Simulation summary

- SiBrCl(ads) → SiCl(ads) + Br(ads) on Si-terminated tetragonal WSi2(112): optB88-vdW//rev-vdW-DF2 (remark: the same calculation in rev-vdW-DF2 missed its lab check) activation barrier from the adsorbed reactant 0.19 eV